DFT results

formula, case, theory, remark, result
amorphous gallium-zinc oxide (1:2 Ga:Zn), "Zn atom (bonded to 4 O; 3.52 Å from the defect) at interstitial H (charge +1; as a hydroxyl; nearest metals Ga at 2.5 Å, Zn at 2.5 Å, Zn at 2.8 Å, Ga at 3.0 Å and Zn at 3.3 Å)", r²SCAN, such values missed their lab check; a learned potential made the glass; includes a lasting rearrangement of the glass, ⁶⁷Zn NQCC (C_Q) 33.4 MHz; electric field gradient asymmetry parameter 0.19
amorphous In-Zn oxide (In:Zn = 1:5), "Zn atom (bonded to 4 O; 3.05 Å from the defect) at interstitial H (charge -1; as a hydroxyl; nearest metals Zn at 2.4 Å, Zn at 2.5 Å, Zn at 2.7 Å, Zn at 2.8 Å and In at 2.8 Å)", LAK on r2SCAN geometries, "such values missed their lab check; a learned potential made the glass; it may ionize in a larger cell; metals trap two of the electrons, and in HSE06 such forms are almost never as stable as charge +1; includes a lasting rearrangement of the glass", ⁶⁷Zn NQCC (C_Q) -27.9 MHz
amorphous In-Zn oxide (In:Zn = 1:2), "Zn atom (bonded to 5 O; 3.79 Å from the defect) at an O vacancy (charge +2; the missing O was bonded to 2 In and 2 Zn; nearest metals Zn at 2.1 Å, Zn at 2.3 Å, In at 2.4 Å, In at 2.4 Å and Zn at 2.8 Å)", HSE06 on r2SCAN geometries, such values missed their lab check; a learned potential made the glass; includes a lasting rearrangement of the glass, ⁶⁷Zn NQCC (C_Q) 18.0 MHz
amorphous indium-zinc oxide (2:1 In:Zn), "Zn atom (bonded to 4 O at 1.95 to 2.05 Å), melt-quench model no. 5, without defects", LAK on r2SCAN geometries, such values missed their lab check; a learned potential made the glass, ⁶⁷Zn NQCC (C_Q) 13.1 MHz
amorphous gallium-zinc oxide (1:5 Ga:Zn), "Zn atom (bonded to 4 O; to 5 O without the defect; 2.28 Å from the defect) at an O vacancy holding one H (charge -1; as H on metal; the missing O was bonded to 1 Ga and 3 Zn; nearest metals Ga at 1.7 Å, Zn at 1.8 Å, Zn at 2.3 Å, Zn at 2.6 Å and Zn at 3.1 Å)", LAK on r2SCAN geometries, "such values missed their lab check; a learned potential made the glass; it may ionize in a larger cell; metals trap two of the electrons, and in HSE06 such forms are almost never as stable as charge +1", ⁶⁷Zn NQCC (C_Q) 23.2 MHz
"amorphous mixed oxide of indium, gallium and zinc in the atomic proportions 1:3:6", "Zn atom (bonded to 4 O; to 5 O without the defect; 2.14 Å from the defect) at an O vacancy (charge +2; the missing O was bonded to 1 Ga and 3 Zn; nearest metals Ga at 2.0 Å, Zn at 2.1 Å, Zn at 2.7 Å, Zn at 2.8 Å and Ga at 3.4 Å)", r²SCAN, "such values missed their lab check; a learned potential made the glass; the sign means little, as η is near 1", ⁶⁷Zn NQCC (C_Q) 36.3 MHz; electric field gradient asymmetry parameter 0.98
amorphous indium-zinc oxide (1:3 In:Zn), "Zn atom (bonded to 3 O; to 4 O without the defect; 1.85 Å from the defect) at an O vacancy (charge 0; the missing O was bonded to 1 In and 3 Zn; nearest metals In at 1.7 Å, Zn at 1.8 Å, Zn at 2.1 Å, Zn at 2.5 Å and In at 3.3 Å)", HSE06 on r2SCAN geometries, such values missed their lab check; a learned potential made the glass; it may ionize in a larger cell, ⁶⁷Zn NQCC (C_Q) 16.5 MHz
amorphous InGaZnO₄ cooled from the melt at 3 K/ps, "Zn atom (bonded to 4 O; 3.45 Å from the defect) at an O vacancy with one H 2.1 Å away (charge -1; as H on metal; the missing O was bonded to 2 In, 1 Ga and 1 Zn; the metals nearest to the vacant site are In at 1.3 Å, In at 2.1 Å, Ga at 2.3 Å, Zn at 2.7 Å and Ga at 3.4 Å)", r²SCAN, "such values missed their lab check; a learned potential made the glass; metals trap two of the electrons, and in HSE06 such forms are almost never as stable as charge +1", ⁶⁷Zn NQCC (C_Q) 26.0 MHz; electric field gradient asymmetry parameter 0.68
amorphous In-Ga-Zn oxide (In:Ga:Zn = 1:1:4), "Zn atom (bonded to 4 O at 1.95 to 1.96 Å), defect-free, quenched sample 5", LAK on r2SCAN geometries, such values missed their lab check; a learned potential made the glass, ⁶⁷Zn NQCC (C_Q) -12.6 MHz
"amorphous mixed oxide of indium, gallium and zinc in the atomic proportions 5:1:3", "Zn atom (bonded to 4 O; 3.68 Å from the defect) at an O vacancy holding one H (charge -1; as H on metal; the missing O was bonded to 2 In, 1 Ga and 1 Zn; nearest metals Ga at 1.8 Å, In at 2.1 Å, In at 2.2 Å, Zn at 2.2 Å and In at 3.5 Å)", HSE06 on r2SCAN geometries, "such values missed their lab check; a learned potential made the glass; it may ionize in a larger cell; metals trap two of the electrons, and in HSE06 such forms are almost never as stable as charge +1", ⁶⁷Zn NQCC (C_Q) 17.0 MHz
"amorphous mixed oxide of indium, gallium and zinc in the atomic proportions 2:1:3", "Zn atom (bonded to 4 O; 3.79 Å from the defect) at an O vacancy with one H 2.2 Å away (charge -1; as H on metal; the missing O was bonded to 1 Ga and 2 Zn; the metals nearest to the vacant site are In at 1.6 Å, In at 1.8 Å, Ga at 2.5 Å, Zn at 2.6 Å and Zn at 3.2 Å)", r²SCAN, "such values missed their lab check; a learned potential made the glass; the structure isn't a minimum in HSE06; metals trap two of the electrons, and in HSE06 such forms are almost never as stable as charge +1; includes a lasting rearrangement of the glass", ⁶⁷Zn NQCC (C_Q) 27.6 MHz; electric field gradient asymmetry parameter 0.76
amorphous Ga-Zn oxide (Ga:Zn = 1:1), "Zn atom (bonded to 4 O; 3.24 Å from the defect) at an O vacancy with one H 3.9 Å away (charge -1; as H on metal; the missing O was bonded to 3 Ga; the metals nearest to the vacant site are Ga at 1.3 Å, Ga at 1.5 Å, Zn at 1.8 Å, Zn at 3.2 Å and Zn at 3.3 Å)", r²SCAN, such values missed their lab check; a learned potential made the glass; metals trap two of the electrons, ⁶⁷Zn NQCC (C_Q) 23.7 MHz; electric field gradient asymmetry parameter 0.55